Relaxed structures from a DFT study of the aqueous cleavage of the Ga-N bond of GaCl2(H2O)-NHGa(OH)2(H2O) (a cluster model of GaN) by H3PO4; 3 further explicit waters

They can include metastable forms and fragments. Learned potentials proposed many of the starting structures.

The reactants' complex (2 Cl, 2 Ga, 16 H, 1 N, 11 O and 1 P atoms, singlet), relaxed in B3LYP-D4 in a continuum of water:
33
pbc="F F F"
O 2.879 -1.074 -0.728
Ga 1.285 -0.854 0.17
O 0.832 -2.171 1.38
O -0.142 -0.939 -1.108
N 1.326 0.954 0.912
Ga -0.176 1.654 1.933
O 1.445 2.555 -1.562
Cl 0.042 3.838 2.145
Cl -0.431 0.646 3.862
O -3.954 -2.964 1.327
P -2.679 -2.038 1.036
O -1.611 -2.56 2.083
O -3.138 -0.64 1.369
O -2.17 -2.26 -0.368
O -1.755 1.397 0.893
O -0.991 1.504 -1.628
O 3.095 0.755 -2.704
H 3.01 -1.987 -1.025
H 1.439 -2.21 2.134
H -0.486 -0.045 -1.403
H -0.965 -1.489 -0.811
H 2.165 1.027 1.499
H 1.695 3.467 -1.77
H 2.074 1.965 -2.06
H 2.723 0.375 -3.513
H -0.638 -2.395 1.816
H 1.478 1.607 0.121
H -1.577 1.468 -0.092
H -2.314 0.535 1.072
H -1.543 1.741 -2.389
H -0.137 2.015 -1.7
H 3.034 0.031 -2.023
H -3.812 -3.906 1.135

The products' complex (2 Cl, 2 Ga, 16 H, 1 N, 11 O and 1 P atoms, singlet), relaxed in B3LYP-D4 in a continuum of water:
33
pbc="F F F"
O -1.171 -1.136 2.13
Ga -0.02 -1.754 0.746
O 0.631 -3.425 0.999
O 1.468 -0.566 0.766
N -0.958 -1.406 -0.942
Ga 1.443 1.271 -2.269
O 2.293 -0.266 -1.647
Cl 2.732 3.056 -1.961
Cl 0.819 1.055 -4.369
O -1.829 2.228 0.426
P -0.376 2.279 0.067
O -0.072 3.827 -0.27
O 0.616 1.819 1.127
O -0.114 1.477 -1.259
O -0.112 0.78 3.49
O 1.049 -2.483 -2.726
O -3.181 0.049 1.094
H -0.757 -0.426 2.738
H -0.051 -4.106 0.895
H 1.168 0.4 0.954
H 1.905 -0.509 -0.155
H -1.932 -1.724 -0.942
H -0.942 -0.394 -1.143
H 3.25 -0.263 -1.807
H 1.403 -3.277 -2.298
H 0.85 3.994 -0.539
H -0.442 -1.882 -1.706
H 0.129 1.319 2.69
H -0.773 1.301 3.971
H 1.592 -1.739 -2.37
H -2.031 -0.704 1.763
H -2.716 0.894 0.828
H -3.871 0.313 1.721

An intermediate (2 Cl, 2 Ga, 16 H, 1 N, 11 O and 1 P atoms, singlet), relaxed in B3LYP-D4 in a continuum of water:
33
pbc="F F F"
O -1.598 -1.061 -1.156
Ga -0.731 0.558 -1.128
O -0.912 1.358 0.614
O -1.24 1.826 -2.36
N 1.193 0.306 -1.428
Ga 2.265 -0.59 -0.063
O -2.474 -1.862 1.372
Cl 2.918 0.846 1.479
Cl 3.99 -1.585 -1.01
O -0.515 -3.636 1.251
P 0.67 -3.241 0.284
O 1.686 -4.317 0.263
O 1.179 -1.852 0.802
O 0.07 -2.997 -1.151
O -0.486 -0.401 2.504
O 0.714 3.361 0.68
O 0.54 3.836 -1.98
H -2.072 -1.254 -0.318
H -0.292 2.164 0.713
H -2.181 2.049 -2.307
H -0.609 -2.221 -1.202
H 1.607 1.227 -1.614
H -1.297 -3.004 1.287
H -3.323 -2.097 1.778
H -0.175 3.18 -2.191
H -0.739 0.737 1.389
H 1.3 -0.22 -2.304
H -0.141 -0.14 3.371
H -2.016 -1.252 1.993
H 1.58 2.954 0.849
H 0.721 3.606 -0.285
H 0.179 4.703 -2.222
H 0.19 -0.981 2.089

An intermediate (2 Cl, 2 Ga, 16 H, 1 N, 11 O and 1 P atoms, singlet), relaxed in B3LYP-D4 in a continuum of water:
33
pbc="F F F"
O -1.556 -0.143 -0.591
Ga -0.62 1.494 -0.972
O -0.984 2.098 0.987
O -1.568 2.907 -1.665
N 1.332 1.559 -0.687
Ga 2.332 0.121 0.192
O -2.334 -0.894 1.85
Cl 3.529 1.009 1.825
Cl 3.666 -0.851 -1.29
O -0.44 -2.862 1.675
P 0.609 -2.495 0.521
O 1.642 -3.57 0.482
O 1.199 -1.106 1.006
O -0.168 -2.257 -0.773
O -0.175 0.403 2.836
O -0.291 0.831 -2.886
O 0.883 -1.474 -3.084
H -1.952 -0.265 0.315
H -0.692 3.004 1.176
H -1.998 3.428 -0.971
H -1.003 -1.004 -0.737
H 1.517 2.411 -0.146
H -1.205 -2.234 1.743
H -3.232 -0.962 2.21
H 0.541 -1.865 -2.233
H -0.63 1.519 1.726
H 1.77 1.723 -1.601
H 0.318 0.666 3.626
H -1.806 -0.359 2.482
H -1.095 0.793 -3.428
H 0.178 -0.064 -2.996
H 1.833 -1.343 -2.922
H 0.399 -0.217 2.328

The products' complex (2 Cl, 2 Ga, 16 H, 1 N, 11 O and 1 P atoms, singlet), relaxed in B3LYP-D4 in a continuum of water:
33
pbc="F F F"
O -0.986 -1.2 1.893
Ga 0.067 -1.894 0.324
O 0.217 -3.616 0.927
O 1.466 -0.587 0.638
N -1.279 -1.264 -0.998
Ga 1.395 1.197 -2.478
O 2.412 -0.195 -1.78
Cl 2.561 3.09 -2.485
Cl 0.629 0.679 -4.479
O -1.798 2.249 0.285
P -0.345 2.267 -0.079
O -0.017 3.801 -0.454
O 0.639 1.811 0.988
O -0.103 1.433 -1.391
O 0.115 0.701 3.38
O 1.177 -2.503 -1.375
O -3.12 0.064 1.026
H -0.532 -0.547 2.505
H -0.215 -3.714 1.788
H 1.12 0.354 0.847
H 2.015 -0.446 -0.189
H -2.223 -1.175 -0.607
H -0.996 -0.324 -1.321
H 3.343 -0.175 -2.049
H 1.723 -1.746 -1.728
H 0.892 3.943 -0.777
H -1.325 -1.878 -1.815
H -0.558 1.147 3.917
H 0.26 1.285 2.594
H 1.798 -3.224 -1.181
H -1.851 -0.753 1.639
H -2.677 0.92 0.764
H -3.804 0.299 1.671

The products' complex (2 Cl, 2 Ga, 16 H, 1 N, 11 O and 1 P atoms, singlet), relaxed in B3LYP-D4 in a continuum of water:
33
pbc="F F F"
O -1.69 -0.376 1.989
Ga -0.272 -1.441 0.947
O 0.389 -2.227 2.514
O 1.157 -0.031 1.002
N -1.141 -0.686 -0.741
Ga 1.001 2.347 -1.796
O 2.055 0.894 -1.304
Cl 0.297 2.084 -3.874
Cl 2.079 4.26 -1.521
O -2.093 2.043 1.19
P -0.809 2.7 0.748
O -1.124 4.282 0.751
O 0.413 2.42 1.589
O -0.543 2.309 -0.753
O -1.774 -2.986 0.736
O 1.739 -1.519 -2.436
O 0.878 -2.652 -0.249
H -1.477 -0.354 2.936
H -0.195 -2.929 2.832
H 0.868 0.865 1.361
H 1.555 0.217 0.116
H -2.151 -0.847 -0.732
H -0.993 0.328 -0.828
H 3.003 1.099 -1.296
H 1.065 -1.488 -3.132
H -0.346 4.842 0.586
H -0.777 -1.117 -1.595
H -2.516 -2.879 1.355
H -1.432 -3.882 0.894
H 1.636 -3.022 0.232
H -1.877 0.587 1.706
H 1.84 -0.582 -2.118
H 1.235 -2.258 -1.111
